Task: estimate the HSE06 result for Ni3Si (trinickel silicide) in Pm-3m, no. 221 (uniaxial strain ∥ [110]: +2%).
Answer: average volume per atom 10.5 Å³ per atom